Simulation summary

## ZrSn2 intermetallic (I4/mcm)
LDA results
DOS near E_F (about ±0.2 eV): 0.486 states/eV per atom

## Co4As3PSeS3 (R3)
r2SCAN results
m_e*: 3.83 m₀

## ordered Cs0.8Li0.2I (R-3m)
PBEsol results
mean atomic volume: 49 Å³/atom

## CsKAuP (cesium potassium gold phosphide) (P2_1/m), at a pressure of 4 GPa
PBEsol results
softest optical mode frequency at q = 0 (negative if unstable): 45.18 cm^-1

## Sc2ZrIn intermetallic (P4/mmm)
optB88-vdW results
DOS near E_F (about ±0.2 eV): 0.982 states/eV per atom
average band velocity magnitude at E_F: 2.779 10⁵ m/s

## ScLa2Y intermetallic (I-4m2)
r2SCAN results
remark: doubtful: the average over energy may be far from the value at the Fermi level itself, and can even change the other way
DOS near E_F (about ±0.2 eV): 1.825 states/eV per atom

## ordered In2Si1.5Ge0.5O7 (Pm)
MACE-MPA-0 (machine-learned potential) results
mean atomic volume: 12 Å³/atom

## PbSbO2I (I4mm)
PBEsol results
ΔE_f: -1.2 eV/atom

## ordered CsZnAs0.25P0.75 (Imm2)
MACE-MPA-0 (machine-learned potential) results
S-wave velocity of the polycrystalline material: 2.273 km/s
Debye temperature (elastic): 240.1 K

## Hf3C2F (P-3m1)
SevenNet-0 (machine-learned potential) results
incompressibility: 218 GPa

## Cr3Al intermetallic (Fm-3m)
HSE06 results
remark: doubtful
theoretical bandgap: 0.0 eV

## AgSn4 intermetallic (Ccce)
r2SCAN results
ΔE_f: 0.1 eV/atom

## BiMoN3 (bismuth molybdenum nitride) (Cmcm)
PBEsol results
softest optical mode frequency at q = 0 (negative if unstable): -44.88 cm^-1

## RuAg (P3m1)
r2SCAN results
ΔE_f: 0.3 eV/atom

## InGa2N2As (Cm)
vdW-DF2 results
DOS near E_F (about ±0.4 eV): 0.049 states/eV per atom

## TaNi2B2 (tantalum nickel boride) (I4/mmm)
r2SCAN+rVV10 results
mean atomic volume: 10 Å³/atom